Simulation summary

Calculations on AlGe₁₀Si [P1, no. 1] (dopants close together) with PET-MAD-S 1.6 (machine-learned potential) yield an E(pair) − E(isolated defects) of 0.756 eV.